First-principles data

With DFT (r2SCAN), we obtain for Chevrel-phase DyMo$_6$S$_8$ a plasma frequency of 1.49 eV, a Fermi velocity v$_F$ (rms) of 2.06 ×10⁵ m/s, a product of resistivity and mean free path of 47.0 ×10⁻¹⁶ Ω m², a smallest principal plasma frequency of 1.04 eV, a max. plasma freq. of 2.11 eV and a product of resistivity and electron mean free path along the most favourable axis of 23.0 ×10⁻¹⁶ Ω m².

Calculations on Sr$_2$Rh$_3$Bi$_4$ [Fmmm] with r2SCAN+rVV10 yield a plasma frequency of 2.15 eV, a Fermi velocity v$_F$ (rms) of 3.40 ×10⁵ m/s, a product of resistivity and mean free path of 39.2 ×10⁻¹⁶ Ω m², a smallest principal plasma frequency of 1.60 eV, a max. plasma freq. of 2.56 eV and a product of resistivity and electron mean free path along the most favourable axis of 26.9 ×10⁻¹⁶ Ω m².

Calculations on Y$_2$Pd$_3$Ge$_4$ [Cmce] with DFT (r2SCAN) yield a plasma frequency of 3.40 eV, a Fermi velocity v$_F$ (rms) of 4.45 ×10⁵ m/s, a product of resistivity and mean free path of 20.0 ×10⁻¹⁶ Ω m², a smallest principal plasma frequency of 3.17 eV, a max. plasma freq. of 3.57 eV and a product of resistivity and electron mean free path along the most favourable axis of 17.5 ×10⁻¹⁶ Ω m².

Calculations on La$_2$NiCu$_2$ [C2/m] with DFT (r2SCAN) yield a plasma frequency of 2.92 eV, a Fermi velocity v$_F$ (rms) of 3.63 ×10⁵ m/s, a product of resistivity and mean free path of 22.1 ×10⁻¹⁶ Ω m², a smallest principal plasma frequency of 2.47 eV, a max. plasma freq. of 3.32 eV and a product of resistivity and electron mean free path along the most favourable axis of 17.5 ×10⁻¹⁶ Ω m².

With DFT (r2SCAN), we obtain for Pd$_6$CuSe$_2$ [Fmmm] a plasma frequency of 3.59 eV, a Fermi velocity v$_F$ (rms) of 4.49 ×10⁵ m/s, a product of resistivity and mean free path of 18.2 ×10⁻¹⁶ Ω m², a smallest principal plasma frequency of 2.50 eV, a max. plasma freq. of 4.12 eV and a product of resistivity and electron mean free path along the most favourable axis of 14.6 ×10⁻¹⁶ Ω m².

With DFT (r2SCAN), we obtain for Ti$_2$FeCo [P4/mmm] a plasma frequency of 4.80 eV, a Fermi velocity v$_F$ (rms) of 5.18 ×10⁵ m/s, a product of resistivity and mean free path of 11.4 ×10⁻¹⁶ Ω m², a smallest principal plasma frequency of 4.76 eV, a max. plasma freq. of 4.82 eV and a product of resistivity and electron mean free path along the most favourable axis of 11.1 ×10⁻¹⁶ Ω m².

Calculations on Rb$_2$TlPuSe$_4$ [P2/m] with r2SCAN+rVV10 yield a plasma frequency of 1.36 eV, a Fermi velocity v$_F$ (rms) of 2.71 ×10⁵ m/s, a product of resistivity and mean free path of 82.3 ×10⁻¹⁶ Ω m², a smallest principal plasma frequency of 0.46 eV, a max. plasma freq. of 1.83 eV and a product of resistivity and electron mean free path along the most favourable axis of 46.2 ×10⁻¹⁶ Ω m².

With DFT (r2SCAN), we obtain for YPdGe$_3$ [Cmmm] a plasma frequency of 4.28 eV, a Fermi velocity v$_F$ (rms) of 7.45 ×10⁵ m/s, a product of resistivity and mean free path of 21.4 ×10⁻¹⁶ Ω m², a smallest principal plasma frequency of 2.39 eV, a max. plasma freq. of 5.06 eV and a product of resistivity and electron mean free path along the most favourable axis of 15.2 ×10⁻¹⁶ Ω m².

With DFT (r2SCAN), we obtain for Y$_3$Cu$_2$Ga$_9$ [Immm] a plasma frequency of 4.24 eV, a Fermi velocity v$_F$ (rms) of 5.75 ×10⁵ m/s, a product of resistivity and mean free path of 17.0 ×10⁻¹⁶ Ω m², a smallest principal plasma frequency of 3.57 eV, a max. plasma freq. of 4.55 eV and a product of resistivity and electron mean free path along the most favourable axis of 15.2 ×10⁻¹⁶ Ω m².

With DFT (r2SCAN), we obtain for TiTaRhIr [I-4m2] a plasma frequency of 5.39 eV, a Fermi velocity v$_F$ (rms) of 4.52 ×10⁵ m/s, a product of resistivity and mean free path of 8.19 ×10⁻¹⁶ Ω m², a smallest principal plasma frequency of 4.99 eV, a max. plasma freq. of 5.58 eV and a product of resistivity and electron mean free path along the most favourable axis of 7.63 ×10⁻¹⁶ Ω m².

Calculations on AgGa$_2$S$_4$ [P-42m] with DFT (r2SCAN) yield a plasma frequency of 2.47 eV, a Fermi velocity v$_F$ (rms) of 2.99 ×10⁵ m/s, a product of resistivity and mean free path of 25.5 ×10⁻¹⁶ Ω m², a smallest principal plasma frequency of 1.09 eV, a max. plasma freq. of 2.92 eV and a product of resistivity and electron mean free path along the most favourable axis of 18.9 ×10⁻¹⁶ Ω m².

Calculations on Fe$_3$Sn$_2$ [Pnma] with DFT (r2SCAN) yield a plasma frequency of 3.72 eV, a Fermi velocity v$_F$ (rms) of 4.38 ×10⁵ m/s, a product of resistivity and mean free path of 20.7 ×10⁻¹⁶ Ω m², a smallest principal plasma frequency of 3.47 eV, a max. plasma freq. of 4.03 eV and a product of resistivity and electron mean free path along the most favourable axis of 19.5 ×10⁻¹⁶ Ω m².